## amorphous Ga-Zn-O with Ga:Zn = 1:2, Ga atom (bonded to 4 O; 2.37 Å from the defect) at interstitial H (charge -1; as a hydroxyl; nearest metals Ga at 2.4 Å, Zn at 2.4 Å, Zn at 2.5 Å, Zn at 2.6 Å and Zn at 2.7 Å)
DFT-r2SCAN results
remark: not checked against measurements; a learned potential made the glass; metals trap two of the electrons, and in HSE06 such forms are almost never as stable as charge +1; without the cell's charged background, about 0.2 eV higher per unit of positive charge; with the core hole its sign may differ
initial-state chemical shift of the Ga 1s binding energy from its mean in the defect-free film: -0.20 eV
defect-induced initial-state shift in the Ga 1s binding energy of the same atom: 0.56 eV

## zinc-blende gallium phosphide, (Y_Ga + Va_Ga) complex, in the lowest-energy configuration along its migration path
DFT-r2SCAN results
remark: not checked against measurements
Ω_rel for q = -3 with E_F at the valence-band maximum: 3.3 Å³
V_rel (q = -3, E_F = CBM): 12.5 Å³

## 4H-silicon carbide (P6₃mc), (As_Si + Cl_C) complex, 4H polytype, charge -1, spin 1/2, on the hexagonal site of C and the hexagonal site of Si, about C1 symmetry, nucleus: Si with 4 C at 1.88 to 1.89 Å, 2.67 Å from the atom with the most spin
PBEsol on HSE06 geometries results
remark: the isotropic part lacks core polarization
isotropic part of the ²⁹Si hyperfine tensor: -27.2 MHz
²⁹Si dipolar hyperfine coupling T (A∥ = a_iso + 2T): -1.42 MHz

## polar orthorhombic HfO₂ (space group Pca2_1) with 9.38% of the cations replaced by Y and 9.38% by V, fully relaxed, one Hf₂₆Y₃V₃O₆₄ SQS, uniform shift-across (SA) switching path through Pbcm, O passing through the cation planes
r2SCAN+rVV10 results
remark: this method missed its lab check; real films switch at far lower fields
forward intrinsic coercive field (maximum-slope estimate from the switching path): 14.5 MV/cm
intrinsic coercive field from max. dE/dP along the path, backward switching: 14.3 MV/cm

## Mg on Ga's site with added H near the interface of Al2O3 on GaN(0001), 0.6 Å into the GaN from interface 1, the Ga face, (0001), of GaN against Al2O3
DFT-r2SCAN results
remark: one site in one model; this method missed its lab check
O–H separation at charge state 0: 0.973 Å
ω_e of the O-H stretch, charge state 0: 3639 cm^-1
anharmonic O-H stretch LVM frequency, charge state 0: 3459 cm^-1
harmonic O–deuterium stretch wavenumber, q = 0: 2649 cm^-1
anharmonic O-deuterium stretching vibrational frequency in the 0 charge state: 2553 cm^-1

## hafnium-doped rutile GeO₂ (P42/mnm), 4.17% Ge-site substitution, 1.5×10²¹ cm⁻³, periodically repeated neutral dopants, lattice constants fixed at the undoped r2SCAN values, no SOC
LAK on r2SCAN geometries results
remark: not checked against measurements
zone-folding-corrected conduction-band group velocity relative to the undoped band's, at the Fermi level that one electron per dopant would give: 0.95
spectral weight of the unfolded conduction band at the hypothetical E_F for n = N_dopant: 95 %
fraction of conduction-band weight on hafnium at the level one electron per dopant would fill to: 0.7 %
site-projected conduction-band weight (replaced atom, before doping, at the level reached with one electron per dopant): 2.4 %

## Ga replacing As near the interface between pseudomorphic Al₀.₂₅Ga₀.₇₅As and the GaAs(001) substrate, 0.9 Å into the GaAs from interface 1, at a site bonded to 4 Ga, Fermi level at the VBM of GaAs, against α-Ga and grey As
DFT-HSE06 results
remark: one site in one model; not converged with the cell's size; a hybrid's energy for a metal is a doubtful reference; not checked against measurements
defect formation energy in charge state +2: 2.85 eV
defect formation energy in charge state +1: 2.61 eV
defect formation energy in charge state 0: 2.64 eV
defect formation energy in charge state -1: 3.02 eV

## monoclinic hafnia (P2₁/c), (Lu_Hf + Cuᵢ) complex, charge -1, spin 1/2, about C1 symmetry, nucleus: O with 1 Cu at 1.96 Å, 2 Hf at 2.07 to 2.11 Å and 1 Lu at 2.22 Å, 1.96 Å from the atom with the most spin
r2SCAN on HSE06 geometries results
remark: this charge is never the stable one
e²qQ/h for ¹⁷O: -2.55 MHz
N↑ − N↓ in the atom's Voronoi cell: 0.076 electrons

## α-cristobalite SiO₂(101) surface with 4.9 single silanol groups per nm², band of the torsion of OH bonded to Hf (one mode per cell) at the reacting site before the step Hf-O-H* + Hf(NMe2)4 → Hf-O-Hf(NMe2)3* + HNMe2 (earlier: HfCl4 binds at O-H and loses Cl as HCl, then H2O replaces the grafted group's Cl with OH, releasing HCl (three times)), supercell cross-section 1.6 nm²
r2SCAN+rVV10 results
remark: less sure, as it couples to atoms that were held
weight of the assigned motion in the band: 76 %

## theta-Al2O3 (C2/m), vacancy of Al next to interstitial H, charge -1, Cs symmetry, atom: the defect's H, with 1 O as neighbours
DFT-r2SCAN results
on-site force constant along the stiffest axis (all other atoms fixed): 46.2 eV/Å²
on-site force constant along the intermediate principal axis (all other atoms fixed): 2.92 eV/Å²
smallest eigenvalue of the on-site force-constant matrix with all other atoms held fixed: 1.66 eV/Å²
decrease in harmonic zero-point energy on replacing hydrogen with deuterium: 89 meV

## hydroxylated bixbyite In₂O₃(111) surface with 3.4 bridging OH groups per nm², surface O atom (bonded to Mo of the adsorbate; 3.5 Å above the adsorbate-free surface's top heavy atom) beside reacted MoF6 (split into F5MoO (with O from the slab, on In) and F (on In)), adsorbed at a surface density of 0.56 × 10¹⁴ per cm²
r2SCAN on r2SCAN+rVV10 geometries results
remark: other products may be lower
atoms-in-molecules (AIM) charge on O in the ground state: -0.70 e

## w-aluminum nitride, Ni_Al center, defect charge -1, spin moment 2 μ_B, concentration 1·10²⁰ cm⁻³, neglecting scattering by free electrons and holes
r2SCAN + T-matrix and Boltzmann transport results
remark: this method missed its lab check on dopants that give free carriers; the defect's scattering is probably a little low; leaves out scattering by the defect's spin or reorientation
average inverse relaxation time for phonon-defect scattering at 2 THz: 2.6 ns⁻¹
average inverse relaxation time for phonon-defect scattering at 3 THz: 45 ns⁻¹
average inverse relaxation time for phonon-defect scattering at 4 THz: 200 ns⁻¹
average inverse relaxation time for phonon-defect scattering at 6 THz: 120 ns⁻¹
average inverse relaxation time for phonon-defect scattering at 8 THz: 89 ns⁻¹
average inverse relaxation time for phonon-defect scattering at 12 THz: 99 ns⁻¹

## diamond cubic silicon, Beᵢ center, charge +1, spin 1/2, about D3d symmetry, nucleus: Si with 4 Si at 2.35 to 2.36 Å, 3.56 Å from the atom with the most spin, mean of 6 alike
r2SCAN on HSE06 geometries results
remark: the isotropic part lacks core polarization
isotropic part of the ²⁹Si hyperfine tensor: -28.5 MHz
²⁹Si dipolar hyperfine coupling T (A∥ = a_iso + 2T): -1.73 MHz

## amorphous In-Zn oxide (In:Zn = 1:5), O atom (bonded to 4 Zn; 3.96 Å from the defect) at interstitial H (charge +1; as a hydroxyl; nearest metals Zn at 2.2 Å, Zn at 2.4 Å, Zn at 2.6 Å, Zn at 2.7 Å and In at 2.8 Å)
DFT-r2SCAN results
remark: not checked against measurements; a learned potential made the glass; without the cell's charged background, about 0.2 eV higher per unit of positive charge; with the core hole its sign may differ
initial-state chemical shift of the O 1s binding energy from its mean in the defect-free film: 0.15 eV
defect-induced initial-state shift in the O 1s binding energy of the same atom: 0.09 eV

## orthorhombic strontium bismuth tantalate (Cmc2₁), Mn_Bi center, under the most favourable growth conditions for the dopant, Δμ_Mn = -2.02 eV and Δμ_Bi = -0.01 eV relative to the elemental phases
r2SCAN with HSE06 band edges results
remark: not checked against measurements
energy of formation for net charge +4 with the electron chemical potential at the VBM: -3.46 eV
energy of formation for net charge +3 with the electron chemical potential at the VBM: -2.64 eV
energy of formation for net charge +2 with the electron chemical potential at the VBM: -1.43 eV
energy of formation for net charge +1 with the electron chemical potential at the VBM: -0.55 eV
energy of formation for net charge 0 with the electron chemical potential at the VBM: 0.95 eV
energy of formation for net charge -1 with the electron chemical potential at the VBM: 3.77 eV

## alpha-gallium nitride, (Sn_Ga + Nᵢ) complex, charge 0, C1 but nearly Cs symmetry, local vibrational mode: the highest of 4
DFT-r2SCAN results
wave number within the harmonic approximation: 985 cm^-1
harmonic LVM frequency (defect nitrogen as ¹⁵N instead of ¹⁴N): 969 cm^-1
harmonic vibrational wavenumber after ¹⁴N → ¹⁵N isotopic substitution of one N atom 1.57 Å from the defect's N: 971 cm^-1

## amorphous form of InGaZnO₄, O atom (neighbours In at 2.05 Å (which has 5 O), In at 2.10 Å (5 O), In at 2.15 Å (5 O)), quenched structure 4, no defects, broadening of 1 eV, energy axis shifted so the ZnO peak matches experiment
r2SCAN with a full core hole results
remark: such values missed their lab check; a learned potential made the glass
O K-edge XANES onset energy at σ = 0.25 Mb: 531.28 eV
centroid energy of the O K-edge absorption spectrum between 528 and 548 eV: 538.19 eV
O K-edge XAS peak position (1st of 5 peaks): 532.8 eV
O K-edge absorption peak energy (2nd of 5 peaks): 536.0 eV
position of the 3rd of 5 oxygen K-edge X-ray absorption peaks: 538.2 eV
location of the 4th of 5 maxima in the O K-edge absorption cross-section: 540.5 eV

## gaseous SnMe3(CH2Ph), name: (benzyl)trimethyltin
binary-encounter-Bethe (BEB) theory on Hartree-Fock orbitals with an ωB97M-V threshold results
remark: this method missed its lab check
peak value of the total electron ionisation cross-section Q_ion: 28.0 Å²

## amorphous Nb₂O₅ network, reaction Nb-O + NH3 → Nb-NH2 + H-O of one molecule with one Nb-O bond, at one 1.86 Å Nb–O bond picked for a low product, with the attacked Nb bonded to 5 O, and the leaving O to 2 Nb at 110° to the bond, with the molecule next to it before reaction
r2SCAN+rVV10 results
remark: a learned potential made the glass; other bonds change too
atoms-in-molecules (AIM) charge on the Nb undergoing attack: 2.81 e
Bader charge q(O) of the leaving atom: -1.07 e
AIM charge on the nitrogen atom from the reactant molecule: -1.31 e
QTAIM charge of the transferred H atom: 0.48 e

## non-crystalline In–Ga–Zn oxide with [In]:[Ga]:[Zn] = 2:3:1, O atom (bonded to 4 Ga; 2.63 Å from the defect) at an O vacancy (charge 0; the missing O was bonded to 1 In, 2 Ga and 1 Zn; nearest metals In at 1.6 Å, Ga at 1.7 Å, Ga at 2.3 Å, Zn at 2.8 Å and Ga at 3.4 Å)
LAK on r2SCAN geometries results
remark: such values missed their lab check; a learned potential made the glass; the sign means little, as η is near 1
¹⁷O quadrupolar coupling constant C_Q: 3.37 MHz

## gaseous TiCl4(AsH3), name: (arsine)tetrachlorotitanium
CCSD(T)//ωB97X-D3(BJ) results
remark: not checked against measurements; a large triples correction
electron affinity at the fixed neutral geometry: 2.25 eV
AEA (anion consists of loosely bound fragments): 2.84 eV
anion VDE (anion is a weakly bound complex of fragments): 3.24 eV

## neutral Zn–Se bond hydrolysis in Zn(OH)(H₂O)₂–SeH (ZnSe cluster model) in water, hydrolytic cleavage in neat water with 3 additional explicit waters
PBE0-D3(BJ)/SMD//B3LYP-D4 results
remark: this method missed its lab check; the metal has fewer neighbors than in many solids, so may react far more easily than its film; the metal may hold too few waters; ωB97M-V's barriers on metals are below measured ones
free energy of activation ΔG_act (25 °C, max. rise from reactants or any prior minimum): 57.4 kJ/mol
log10 k (Eyring, per bond, k in s⁻¹, 25 °C, pure water): 2.7

## interstitial H in the near-interface region of the Si₃N₄/GaN(1-100) system, 5.8 Å into the GaN from interface 2, bonded to 1 Ga + 1 N at charge +1, bonded to 3 Ga at charge -1
DFT-HSE06 results
remark: one site in one model; the H stays a proton, with its electrons on the stack's own atoms; this method missed its lab check
U_eff = E(q+1) + E(q−1) − 2E(q) at q = 0: -1.45 eV

## non-crystalline In–Ga–Zn oxide with [In]:[Ga]:[Zn] = 1:1:4, O atom (bonded to 4 Zn at 1.93 to 2.10 Å), pristine, quenched model 5
DFT-r2SCAN results
remark: such values missed their lab check; a learned potential made the glass
¹⁷O quadrupolar coupling constant C_Q: 2.57 MHz
asymmetry parameter of the nuclear quadrupole interaction: 0.74